Simulation summary

Task: estimate the r²SCAN+rVV10 result for Ag1 Cl3 K1 Rb1 in P2_1/m.
Answer: theoretical direct band gap 3.07 eV

Q: What does r2SCAN give for Ir1 Nb1 Rh2 in P4/mmm?
A: The DOS at the Fermi level (SOC included) is 0.42 per eV per atom and the atomization energy per atom with SOC is 6.43 eV atom⁻¹.

Task: estimate the r2SCAN result for F5 Na4 O2 in C2/m.
Answer: a-axis hole mass m_h,a 4.7 m₀ and m_h* (∥ b) 7.0 m₀

Q: What does r2SCAN give for Si1 Zn1 Zr2 in Amm2?
A: The Zr 4d orbital occupancy per atom is 3.2, the centre of gravity of the occupied Zr 4d states with respect to the Fermi energy is -1.65 eV, the Zn 3d orbital occupancy per atom is 9.9, the centre of gravity of the occupied Zn 3d states with respect to the Fermi energy is -7.34 eV, the Si 3p orbital occupancy per atom is 3.3 and the centre of gravity of the occupied Si 3p states with respect to the Fermi energy is -2.82 eV.

Q: What does r²SCAN+rVV10 give for Cl6 Li1 Pu1 Sr1 in P-31c?
A: The ΔE_f is -2.51 eV atom⁻¹.

Q: What does r2SCAN give for Ca2Ir2Zn3Al in Cm?
A: The Ir 5d orbital occupancy per atom is 8.7, the centre of gravity of the occupied Ir 5d states with respect to the Fermi energy is -2.45 eV, the Zn 3d orbital occupancy per atom is 10, the centre of gravity of the occupied Zn 3d states with respect to the Fermi energy is -7.24 eV, the Al 3p orbital occupancy per atom is 2.5 and the centre of gravity of the occupied Al 3p states with respect to the Fermi energy is -3.22 eV.

Q: What does r²SCAN+rVV10 give for Ce3 Cs4 S8 Y1 in R-3m?
A: The μ_0M is 0.024 T.

Q: What does r²SCAN+U give for Ba1 Mo2 Ni1 O8 in R-3?
A: The energy above hull (E_hull) is 74 meV atom⁻¹ and the crystal density is 5.03 g/cm3.